Task: estimate the DFT-HSE06 result for a slab model of the (0001) surface of Ag$_{4}$Cu (about 11 Å thick ({111} on the underlying cubic axes), with Pd for the outermost Ag).
Answer: N(E) within ~0.2 eV of E$_{F}$ 0.381 states/eV per atom

Q: What does MACE-MPA-0 (machine-learned potential) give for PdNiIn$_{2}$ [Fm$\bar{3}$m, no. 225]?
A: The K$_{0}$ is 116 GPa.

Task: estimate the PBEsol+DMFT result for Mn replacing Ti ($\mathrm{Mn_{Ti}}$) in TiCoSi [P$\bar{6}$2m, no. 189] (16.7% Mn).
Answer: largest long-lived d-shell local moment in the paramagnetic state 2.030 μB and maximum instantaneous local moment of a d shell 2.656 μB

Task: estimate the DFT-r2SCAN result for Mn replacing Fe ($\mathrm{Mn_{Fe}}$) (next to 4 B, 5 Co, 3 Fe and 3 Ni) in Fe$_{3}$Co$_{4}$NiB$_{4}$ [Cm, no. 8] (1 in 9).
Answer: lattice parameter a 7.087 Å, unit-cell edge length b 4.165 Å, lattice parameter c 7.177 Å, ⟨d⟩ from the doped site to its 15 NNs 2.483 Å and change in average atomic volume 0.350 %

Task: estimate the DFT-r2SCAN result for As replacing S ($\mathrm{As_{S}}$) (site 1 of 2) in cadmium monosulfide [Pmmn, no. 59] (1 in 12).
Answer: substitution energy 2.38 eV

Q: What does optB88-vdW give for Sb replacing Co ($\mathrm{Sb_{Co}}$) in hexagonal tricobalt nitride (1 in 18) (remark: doubtful: it includes the strain energy of another functional's geometry)?
A: The substitution energy is 2.04 eV.

Q: What does r²SCAN+rVV10 give for Sn$_{2}$PtSe$_{6}$ [P$\bar{3}$1m, no. 162]?
A: The lattice parameter a is 6.539 Å and the lattice parameter c is 6.132 Å.

Task: estimate the DFT (LDA) result for the (101) face of YCoSb$_{2}$ [P4/nmm, no. 129] (7.8 Å film).
Answer: work function 4.54 eV

Task: estimate the DFT-r2SCAN result for Pb substituting for Bi in FeBi2HfO6 [P21/c] (1 in 8).
Answer: substitution energy -0.83 eV

Q: What does DFT-r2SCAN give for the (100) face of NaCa$_{3}$Bi$_{2}$H [Immm, no. 71] (4.6 Å film)?
A: The VBM depth below vacuum is 3.12 eV.

Task: estimate the DFT-HSE06 result for Hf substituting for La in NaCaLaF6 [P3] (1 in 6) (remark: doubtful: the cell isn't fully relaxed).
Answer: theoretical widest gap in the density of states around E$_{F}$ 8.030 eV, theoretical occupied-unoccupied gap 1.412 eV, M$_{tot}$ per cell 1 μB and highest spin moment of any atom 0.245 μB

Q: What does optB86b-vdW give for the (110) surface of WFe2Al [P4/mmm] (8.1 Å film) (remark: doubtful: it includes the strain energy of another functional's geometry)?
A: The surface formation energy is 2.72 J/m^2.